First-principles data

Ba-Mg-Sn compound BaMg$_{6}$Sn$_{2}$ (space group P4/mmm), neutral vacant barium site (Va$_\text{Ba}$), 36-atom cell by PBEsol (remark: doubtful) -> density of states within about 0.4 eV of the Fermi energy 0.382 states/eV per atom
Ga$_{3}$Al$_{2}$NP$_{4}$, (010) slab, about 8 Å thick (on the ordered crystal's own axes) by HSEsol -> conduction band minimum below the vacuum level 3.92 eV
NbW$_{4}$CN$_{4}$ (space group P3m1), phosphorus incorporated on the nitrogen sublattice (P$_\text{N}$) (site 3 of 4), 8.33% P by HSE06 -> density of states within about 0.4 eV of the Fermi energy 0.315 states/eV per atom
Sc4Au2AgGa (space group R-3m), neutral Ag vacancy, 32-atom cell, from the pure elements by PET-MAD-S 1.6 (machine-learned potential) -> E$_{f}$ 0.89 eV
wurtzite cadmium(II) selenide (space group P6$_{3}$mc), vanadium incorporated on the cadmium sublattice, 1 in 18 by r²SCAN (remark: doubtful: the k-mesh, or the interpolation on it, may be too coarse) -> substitution energy E$_{sub}$ 0.61 eV
Bi$_{2}$SOTe (space group I$\bar{4}$m2) by r²SCAN -> energy of mixing ΔE$_{mix}$ (reference states: Bi$_{2}$O$_{2}$Te and Bi$_{2}$S$_{2}$Te, both in space group I4/mmm) 191.1 meV/atom
K2Sn2S5 (space group C2/c), As substituting for S (site 1 of 3), 1 in 20 by r²SCAN -> net magnetic moment of the simulation cell (spin only) 1 μB, largest single-site spin moment (m$_{max}$) 0.505 μB
CoGa2 (space group Fddd), (010) surface, 8.7 Å film by optPBE-vdW -> density of states within about 0.2 eV of the Fermi energy 0.737 states/eV per atom
iridium monoboride (space group P$\bar{6}$m2), carbon incorporated on the boron sublattice (C$_\text{B}$), 1 in 18 by PBEsol -> substitution energy E$_{sub}$ 2.60 eV
Zr$_{4}$S$_{5}$SeTe$_{2}$ (space group Pm), bromine incorporated on the sulfur sublattice (Br$_\text{S}$) (site 5 of 5), 1 in 15 by optB88-vdW (remark: doubtful: it includes the strain energy of another functional's geometry) -> substitution energy E$_{sub}$ 0.07 eV
tantalum titanium carbide Ta$_{2}$Ti$_{3}$C$_{5}$ (space group Immm), (001) surface plane, 7.7 Å film by PBEsol -> density of states within about 0.2 eV of the Fermi energy 0.352 states/eV per atom
Cd$_{5}$S$_{4}$Se (space group I$\bar{4}$), neutral vacant cadmium site (Va$_\text{Cd}$) (next to 4 S), 30-atom cell by r²SCAN (remark: doubtful: the moment doesn't fit the electron count, so bands are partly filled on this k-mesh) -> net magnetic moment of the simulation cell (spin only) 1.777 μB, largest single-site spin moment (m$_{max}$) 0.209 μB
lanthanum aluminum selenide La$_{2}$Al$_{2}$Se, (11$\bar{2}$0) slab, about 9 Å thick (on the ordered crystal's own axes) by PBEsol -> a-axis length 7.567 Å, lattice parameter b 8.201 Å, average nearest-neighbor distance ⟨d$_{NN}$⟩ 2.815 Å, thickness between the outermost atoms 6.719 Å
Ta-W-Mo compound TaW$_{3}$Mo$_{4}$ (space group Pmmm), neutral vacant molybdenum site (Va$_\text{Mo}$) (next to 8 W), 32-atom cell by r²SCAN -> density of states within about 0.4 eV of the Fermi energy 0.485 states/eV per atom
ZrTiSi4 (space group Pmma), (100) surface, 5.4 Å film by PBEsol -> theoretical bandgap energy 0.00 eV
molybdenum boride Mo$_{3}$B$_{2}$ (space group P4/mbm) by PBEsol -> density of states within about 0.4 eV of the Fermi energy 0.518 states/eV per atom